First-principles data

In experiments on ZnO (P63mc), the defect level above the valence band is 0.18 eV (for As, acceptor, activation energy) and the defect level above the valence band is 0.12 eV (for As, acceptor, activation energy).
Q: What does DD-r2SCAN give for an As atom occupying an O lattice site (As_O) in wurtzite zinc oxide (total spin moment of 1 μB in the 0 charge state and 0 μB in the -1 charge state)?
A: The (0/-) CTL above the VBM is 2.43 eV and the (0/-) CTL below the CBM is 0.92 eV.

Q: What does DD-r2SCAN give for a N atom occupying an O lattice site paired with a missing O atom (N_O–v_O) in monoclinic hafnium oxide (on O bonded to 4 Hf at 2.20 Å on average and O bonded to 3 Hf at 2.08 Å on average, magnetization 1 μB per cell at charge 0 and 0 μB per cell at charge -1, not the lowest-energy form at charge -1)?
A: The (0/-) CTL above the VBM is 5.04 eV and the (0/-) CTL below the CBM is 1.54 eV.

Task: estimate the HSE06 result for a Fe atom occupying a Ga lattice site paired with a Si atom occupying a Ga lattice site (Fe_Ga–Si_Ga) in beta-gallium oxide (most stable geometry for each charge state) (remark: the pair may not be bound; its two charges lie on unlike sites or axes; not checked against measurements).
Answer: (2+/+) CTL above the VBM 0.40 eV, ∂(ε(+2/+1) − E_VBM)/∂P 16 meV/GPa and pressure derivative of the (+2/+1) level depth below the conduction-band minimum 31 meV/GPa

Task: estimate the r2SCAN with HSE06 band edges + a hydrogenic model with r2SCAN's band mass result for a Br atom occupying a N lattice site (Br_N) in wurtzite indium nitride (remark: an unsure finite-size correction; this method missed its lab check).
Answer: (2+/+) CTL above the VBM 0.66 eV, (2+/+) CTL below the CBM 0.02 eV, (+/0) CTL above the VBM 0.67 eV and (+/0) CTL below the CBM 0.01 eV

Task: estimate the HISS result for interstitial F paired with interstitial H (F_i–H_i) in hexagonal gallium nitride (net magnetization 1 μB (q = +1), 0 μB (q = 0), metastable geometry for q = 0) (remark: the same atoms are lower as another defect; this method missed its lab check).
Answer: (+/0) CTL above the VBM 0.74 eV and (+/0) CTL below the CBM 3.32 eV

Task: estimate the HSE06 result for interstitial Ag (Ag_i) in alpha-alumina (space group R-3c, #167) (total spin moment of 0 μB in the +1 charge state and 1 μB in the 0 charge state) (remark: the same atoms are lower as another defect; one charge is never the lowest (negative U)).
Answer: (+/0) CTL above the VBM 6.90 eV and (+/0) CTL below the CBM 1.21 eV

Q: What does DD-RSH-CAM give for a Li atom occupying a Ge lattice site (Li_Ge) in rutile germanium dioxide (remark: the host's gap may be too wide)?
A: The (+/0) CTL above the VBM is 1.71 eV, the (+/0) CTL below the CBM is 3.48 eV, the (2-/3-) CTL above the VBM is 2.70 eV and the (2-/3-) CTL below the CBM is 2.50 eV.

Task: estimate the HSE06 result for substitutional defect Mg_W in an unsupported 2H-WSe2 sheet one monolayer thick (remark: a charge is only barely stable; such values missed their lab check).
Answer: (+/0) CTL above the VBM 0.10 eV, (+/0) CTL below the CBM 1.97 eV and (+1/0) transition level referenced to vacuum -5.37 eV

Q: What does r2SCAN give for O_i defect in amorphous Ga-Zn oxide, cation ratio Ga:Zn = 5:1 (site whose charge-0 minimum is a peroxide ion, with an Ga neighbour at 1.89 Å for one O and Ga neighbours at 1.93 and 1.96 Å for its partner O) (remark: a learned potential made the glass; not checked against measurements, and a related check on crystals missed; one site in one model)?
A: The (0/2-) CTL above the VBM is 0.88 eV.

Task: estimate the r2SCAN result for a Ga atom occupying a Si lattice site paired with a Mg atom occupying a Si lattice site (Ga_Si–Mg_Si) in 4H-silicon carbide (most stable geometry for each charge state) (remark: the spin is unsure; not checked against measurements).
Answer: (0/-) CTL above the VBM 0.38 eV, ∂(ε(0/-1) − E_VBM)/∂P 1 meV/GPa and pressure derivative of the (0/-1) level depth below the conduction-band minimum 2 meV/GPa

Task: estimate the HSE06 result for Zn at a substitutional site paired with interstitial F (Zn_Si–F_i) in diamond cubic silicon (space group Fd-3m, #227) (total spin moment of 2 μB in the +1 charge state and 1 μB in the 0 charge state) (remark: the spin is unsure).
Answer: (+/0) CTL above the VBM 0.05 eV and (+/0) CTL below the CBM 1.09 eV

Q: What does r2SCAN with HSE06 band edges give for a Ta atom occupying a C lattice site (Ta_C) in Si2CN4 (silicon carbodiimide nitride) (space group Aea2, #41) (remark: spin-orbit coupling matters here, and is left out; less sure for a partly filled d or f shell; the carriers may be the host's own; a charge may not be stable; the host's gap may be too narrow; this method missed its lab check)?
A: The (-/2-) CTL above the VBM is 4.33 eV and the (-/2-) CTL below the CBM is 1.44 eV.

Q: What does DD-RSH-CAM + a hydrogenic model with r2SCAN's band mass give for Si on Al's site in Al8SbAs7 (space group F-43m) (an ordered alloy, on the 16e site with 3 As + 1 Sb neighbours at a mean 2.49 Å) (remark: this method missed its lab check)?
A: The (+/0) CTL above the VBM is 1.75 eV and the (+/0) CTL below the CBM is 0.03 eV.

Task: estimate the r2SCAN+rVV10 result for OH on S's site in free-standing monolayer WSSe (Janus 2H) (remark: such values missed their lab check).
Answer: (+/0) CTL above the VBM 1.35 eV, (+/0) CTL below the CBM 0.50 eV, (+1/0) transition level referenced to vacuum -4.31 eV, (0/-) CTL above the VBM 2.08 eV, (0/-) CTL below the CBM -0.23 eV and (0/-1) transition level referenced to vacuum -3.58 eV

Task: estimate the r2SCAN+rVV10 with HSE06 band edges result for a F atom occupying a Sb lattice site (F_Sb) in ordered AlSb0.5As0.5 (space group P-4m2, #115) (alloy with an ordered atomic arrangement) (remark: a charge may not be stable; spin-orbit coupling matters here, and is left out).
Answer: (2+/0) CTL above the VBM 0.19 eV and (2+/0) CTL below the CBM 1.14 eV

Q: What does r2SCAN+rVV10 with HSE06 band edges give for interstitial As (As_i) in α-antimony telluride (remark: an unsure finite-size correction; a lower state may be missing; spin-orbit coupling matters here, and is left out; a charge may not be stable; this method missed its lab check)?
A: The (3+/-) CTL above the VBM is 0.13 eV and the (3+/-) CTL below the CBM is 0.30 eV.